Calculations on a defect pair of a phosphorus-site vacancy and nitrogen replacing phosphorus ($\mathrm{V_{P}}$–$\mathrm{N_{P}}$) in GaP (in the q = +1 charge state) with r²SCAN (remark: such values missed their lab check, which had only other elements; one k-point can split like atoms by about 0.3 eV) yield a Ga 2p E$_{B}$(defective) − E$_{B}$(pristine) in the initial-state picture for an atom 1.5 Å from the defect centre of 1.33 eV, an initial-state Ga 2p BE shift vs. pristine bulk (one atom at 2.8 Å from the defect center, lower-valued of 2 distinct environments there) of 0.70 eV, an initial-state ΔE$_{B}$(Ga 2p) w.r.t. perfect crystal (one atom at r = 2.8 Å from defect center, higher-valued of 2 site types at this r) of 0.78 eV, a Ga 2p E$_{B}$(defective) − E$_{B}$(pristine) in the initial-state picture for an atom 2.9 Å from the defect centre of 0.76 eV, a P 2p E$_{B}$(defective) − E$_{B}$(pristine) in the initial-state picture for an atom 3.1 Å from the defect centre of 0.37 eV and an initial-state P 2p core-level shift (CLS) in binding energy vs. pristine bulk, mean over 2 atoms 3.2 Å from the defect centre of 0.50 eV.
With r²SCAN, we obtain for a defect pair of carbon replacing oxygen and beryllium replacing gallium ($\mathrm{C_{O}}$–$\mathrm{Be_{Ga}}$) in β-Ga$_{2}$O$_{3}$ (charge state +3, Ga site with 6 O neighbours at 1.94–2.07 Å and O site with 4 Ga neighbours at 1.87–2.07 Å) (remark: such values missed their lab check, which had only other elements) an initial-state Ga 2p BE shift vs. pristine bulk (one atom at 2.9 Å from the defect center, lower-valued of 2 distinct environments there) of 1.10 eV, an average initial-state Ga 2p core-level shift (CLS, binding-energy scale) from pristine bulk for 2 atoms in the shell 2.9 Å from the defect center, higher in value of the shell's 2 environments of 1.40 eV, an initial-state Ga 2p core-level shift (CLS) in binding energy vs. pristine bulk, mean over 2 atoms 3.2 Å from the defect centre of 1.43 eV and an initial-state Ga 2p core-level shift (CLS) in binding energy vs. pristine bulk, mean over 2 atoms 3.7 Å from the defect centre of 1.19 eV.
Calculations on a defect pair of an arsenic-site vacancy and zinc replacing gallium ($\mathrm{V_{As}}$–$\mathrm{Zn_{Ga}}$) in GaAs (in the q = +2 charge state) with r²SCAN (remark: such values missed their lab check, which had only other elements; one k-point can split like atoms by about 0.3 eV) yield an initial-state Ga 2p core-level shift (CLS) in binding energy vs. pristine bulk, mean over 3 atoms 3.7 Å from the defect centre of 1.09 eV, an initial-state Ga 2p core-level shift (CLS) in binding energy vs. pristine bulk, mean over 3 atoms 4.2 Å from the defect centre of 0.33 eV and an initial-state Ga 2p core-level shift (CLS) in binding energy vs. pristine bulk, mean over 3 atoms 4.9 Å from the defect centre of 0.25 eV.